Simulation summary

[SG4] ScRhCuAl (space group F4̄3m), (110) face, slab thickness = 6.5 Å: work function = 3.9 eV